Calculated properties

Calculations on aqueous [Bi(C3H4N2)(H2O)7]³⁺ (dodecahedral, singlet, ligand bound by 1 ring N, protonated at ring N; ligand, in any protonation state: imidazole) with B3LYP-D4/C-PCM with no outer waters yield a Bi–N_ring bond distance of 2.382 Å, a min. Bi–water bond length of 2.496 Å and a longest Bi–water bond distance of 2.678 Å.